α-cristobalite SiO₂(101) surface with a single-silanol density of 4.9 nm⁻², reaction O-AlMeCl* + O3 → O-AlCl(OOOMe)* (oxidant's insertion; following O-H* + AlMe2Cl → O-AlMeCl* + CH4; the grafted Al is bonded to one O and one OH of the surface), 1.63 nm² slab cell / RPBE//r2SCAN+rVV10 (remark: not checked against measurements) / pre-reaction adsorption energy, negative when bound 0.13 eV / energy change on going from the separated reactants to the product -2.54 eV
Ge(100)-(2×1):H, one H per surface dimer atom, reaction Ge-H* + TiCl4 → Ge-Cl* + TiHCl3 (ligand's swap with surface hydrogen), 1.28 nm² slab cell / HSE06-D3(BJ)//r2SCAN+rVV10 (remark: not checked against measurements) / pre-reaction adsorption energy, negative when bound -0.64 eV / reaction energy after desorption of the gaseous product, relative to the separated reactants 1.00 eV / E(adsorbed products) − E(separated reactants), before desorption 0.32 eV / product desorption energy 0.68 eV
β-Si3N4(0001) with 6.0 NH2 and 6.0 NH per nm², reaction N-H* + SiH3(NEt2) → N-SiH3* + HNEt2 (first ligand exchange), 1.50 nm² cell / rev-vdW-DF2//r2SCAN+rVV10 (remark: not checked against measurements) / reactant Ead (negative for exothermic adsorption) -0.48 eV / ΔE from infinitely separated reactants to infinitely separated products -0.36 eV / energy of reaction with all products still adsorbed, relative to the isolated reactants -0.60 eV / gaseous product desorption energy 0.24 eV
F-terminated Si(111) with one F per top-layer Si atom, etch step (*Si)SiF3 + Br(g) → *Si• + SiBrF3(g) (Br• breaking the last Si-Si back bond; once the site has reacted with 2 F2), lateral cell area of 1.15 nm² / HSE06-D3(BJ)//r2SCAN+rVV10 with a ωB97M-V cluster correction (remark: not checked against measurements; an adsorbed atom starts beneath the surface; without the halogen atom's spin-orbit coupling) / binding energy of the reactant on the surface before reaction (negative if bound) -0.12 eV / ΔEr from isolated reactants to desorbed products -2.08 eV
bare monoclinic HfO2(-111), reaction WF6 → WF5* + F* (dissociative adsorption), 1.31 nm² cell / HSE06-D3(BJ)//r2SCAN+rVV10 (remark: not checked against measurements) / pre-reaction adsorption energy, negative when bound -2.67 eV / energy change on going from the separated reactants to the product -2.75 eV / reaction energy relative to the separated reactants, product at the best site found -2.80 eV
clean InAs(110) surface, etch step Br2(g) → Br (on 1 As) + Br (on 1 In) (Br2 breaking its Br-Br bond), periodic slab with a lateral area of 1.57 nm² / rev-vdW-DF2//r2SCAN+rVV10 (remark: not checked against measurements) / initial-state adsorption energy Ead (negative for binding) -0.95 eV / E_rxn (product minus isolated reactants) -2.31 eV